Q: What does r2SCAN give for the 197Au Mössbauer effect in AuPd2Fe (P4/mmm, No. 123)?
A: The quadrupole splitting (Au) is -1.00 mm/s, the field gradient Vzz (Au) is -9.35 ×10²¹ V/m² and the field gradient's asymmetry (Au) is 0.17.

Q: What does r2SCAN give for the 193Ir Mössbauer effect in Bi2IrTi4 (I4/mcm, No. 140)?
A: The quadrupole splitting (Ir) is -1.69 mm/s, the field gradient Vzz (Ir) is -10.8 ×10²¹ V/m² and the field gradient's asymmetry (Ir) is 0.23.

Task: estimate the r2SCAN result for the 193Ir Mössbauer spectrum of IrPtZn2 (P4/mmm).
Answer: quadrupole splitting (Ir) 0.73 mm/s, field gradient Vzz (Ir) 4.74 ×10²¹ V/m² and field gradient's asymmetry (Ir) 0.00

Task: estimate the r2SCAN+rVV10 result for the 197Au Mössbauer effect in AuNaI2 (R-3m, No. 166).
Answer: quadrupole splitting (Au) -3.96 mm/s, field gradient Vzz (Au) -37.4 ×10²¹ V/m² and field gradient's asymmetry (Au) 0.00

Task: estimate the r2SCAN result for the 193Ir Mössbauer spectrum of Li2TaNbIr2Al2 (P-4m2).
Answer: quadrupole splitting (Ir) 0.14 mm/s, field gradient Vzz (Ir) 0.78 ×10²¹ V/m² and field gradient's asymmetry (Ir) 1

Task: estimate the r2SCAN result for the 193Ir Mössbauer spectrum of Ru2Ir (Cmcm).
Answer: quadrupole splitting (Ir) -0.19 mm/s

Q: What does r2SCAN give for the 197Au Mössbauer effect in AuPt8Sr3 (R3m, No. 160)?
A: The quadrupole splitting (Au) is -0.22 mm/s, the field gradient Vzz (Au) is -2.05 ×10²¹ V/m² and the field gradient's asymmetry (Au) is 0.00.

Task: estimate the r2SCAN result for the 193Ir Mössbauer effect in Ga2IrSr (R-3m, No. 166).
Answer: quadrupole splitting (Ir) 2.06 mm/s, field gradient Vzz (Ir) 13.3 ×10²¹ V/m² and field gradient's asymmetry (Ir) 0.00

Task: estimate the r2SCAN result for the 193Ir Mössbauer effect in Al2Ir2Mg (P4/mbm, No. 127).
Answer: quadrupole splitting (Ir) -4.17 mm/s, field gradient Vzz (Ir) -25.5 ×10²¹ V/m² and field gradient's asymmetry (Ir) 0.62

Q: What does r2SCAN give for the 193Ir Mössbauer effect in IrRh3Na4Se8 (R-3m, No. 166)?
A: The quadrupole splitting (Ir) is 1.36 mm/s, the field gradient Vzz (Ir) is 8.80 ×10²¹ V/m² and the field gradient's asymmetry (Ir) is 0.00.

Task: estimate the r2SCAN result for the 197Au Mössbauer spectrum of Sr2Ag3Au (Fmmm).
Answer: quadrupole splitting (Au) 2.24 mm/s, field gradient Vzz (Au) 21.1 ×10²¹ V/m² and field gradient's asymmetry (Au) 0.00

Task: estimate the r2SCAN result for the 193Ir Mössbauer effect in IrCa2 (I4/mcm, No. 140).
Answer: quadrupole splitting (Ir) -4.37 mm/s, field gradient Vzz (Ir) -28.3 ×10²¹ V/m² and field gradient's asymmetry (Ir) 0.00